First-principles data

Within PBEsol ΔSCF on HSE06 geometries, an O atom (bonded to 2 Si at 1.64 to 1.66 Å with an angle of 139°; 2.0 Å from the defect's centre; 0.1 Å into the Si from the Si/SiO2 interface at the channel's lower face) at a Si dangling bond (backed by two Si and one O) with added F (charge 0; 0.2 Å into the amorphous SiO2 from the Si/SiO2 interface at the channel's lower face) in a stack of HfO2 on Si(001) with a nitrided SiO2 interfacial layer (remark: atoms' shifts narrowly missed their lab check; one small model of the interface) is found to have a core-level O 1s binding-energy shift (relative to the same atom without the defect) of 0.15 eV, an initial-state part of the O 1s shift (relative to the same atom without the defect) of 0.12 eV and a final-state (screening) part of the O 1s shift (relative to the same atom without the defect) of 0.03 eV.